{"formula": "MoLu2O5", "sg": "P4/m", "xc": "r²SCAN", "modulus of elasticity in shear [GPa]": 68, "elastic modulus [GPa]": 181}
{"formula": "BeCN2", "sg": "Pbcm", "xc": "r²SCAN", "modulus of elasticity in shear [GPa]": 73, "elastic modulus [GPa]": 180}
{"formula": "NiLi5O4", "sg": "Pmmn", "xc": "r2SCAN+U", "modulus of elasticity in shear [GPa]": 47, "elastic modulus [GPa]": 120}
{"formula": "Cs2SrCdI6", "sg": "P21/c", "xc": "r2SCAN+rVV10", "modulus of elasticity in shear [GPa]": 7, "elastic modulus [GPa]": 18}
{"formula": "Be6Os3Fe8Y2", "sg": "R-3m", "xc": "r²SCAN", "modulus of elasticity in shear [GPa]": 70, "elastic modulus [GPa]": 181}
{"formula": "Cu2PdLa", "sg": "Pmma", "xc": "r2SCAN+rVV10", "modulus of elasticity in shear [GPa]": 25, "elastic modulus [GPa]": 70}
{"formula": "V3GaO8", "sg": "Cm", "xc": "r2SCAN+U", "modulus of elasticity in shear [GPa]": 62, "elastic modulus [GPa]": 164}
{"formula": "ZnHgSeI2", "sg": "Cm", "xc": "r²SCAN", "modulus of elasticity in shear [GPa]": 9, "elastic modulus [GPa]": 24}
{"formula": "Tc3MnCa2O9", "sg": "Pnma", "xc": "r2SCAN+U", "modulus of elasticity in shear [GPa]": 87, "elastic modulus [GPa]": 228}
{"formula": "FeB3", "sg": "P-6m2", "xc": "r²SCAN", "modulus of elasticity in shear [GPa]": 192, "elastic modulus [GPa]": 453}
{"formula": "BeMn", "sg": "Pm-3m", "xc": "r²SCAN", "modulus of elasticity in shear [GPa]": 109, "elastic modulus [GPa]": 261}
{"formula": "IrNi2O4", "sg": "Immm", "xc": "r2SCAN+U", "modulus of elasticity in shear [GPa]": 70, "elastic modulus [GPa]": 182}